{"compound": "gaseous TaMeCl", "system": "name: chloro(methyl)tantalum", "method": "ωB97M-V without VV10//ωB97X-D3(BJ)", "remark": "not checked against measurements; a ground state's spin is unsure", "mean static electronic polarizability [Å³]": 12.0}
{"compound": "gaseous Ga(OiPr)2", "system": "name: diisopropoxogallium", "method": "ωB97M-V without VV10//ωB97X-D3(BJ)", "remark": "not checked against measurements", "mean static electronic polarizability [Å³]": 17.8}